{"formula": "a-HfO2 with F coverage of 6.7 nm⁻²", "case": "surface Hf atom (bonded to 5 O and F, and to Cl of the adsorbate; 3.4 Å below the adsorbate-free surface's top heavy atom) beside reacted Si2Cl6 (split into Cl5FSi2 (with F from the slab, on Hf) and Cl (on Hf)), areal coverage of 0.84 per square nanometer", "xc": "HSE06 ΔSCF on r2SCAN+rVV10 geometries", "remark": "its lab check passed, but had no case like this; one small patch, and a learned potential made the glass; the surface is metastable, as it has a lower form; other products may be lower; less sure for a transition metal in a compound", "Hf 4f7/2 chemical shift referenced to the substrate's own Hf 4f7/2 line [eV]": 0.72}